crystal & space group & case & theory & remark & result \\
\hline
TaW(311) slab & Fd-3m & film thickness 7.7 Å & HISS & doubtful: it includes the strain energy of another functional's geometry & surface formation energy 3.8 J m⁻² \\
MgScZr2C & P4/mmm & N substituting for C, 1 in 6 & MACE-MPA-0 (machine-learned potential) & - & ΔE_sub -2.3 eV \\
V3Mo2(11-20) slab & R-3m & film thickness 8.5 Å & LDA & - & work function Φ 4.4 eV \\
Ti4C3Bi & R-3m & - & r²SCAN+SOC & - & electronic density of states near the Fermi level (within about 0.2 eV) 0.674 states/eV per atom \\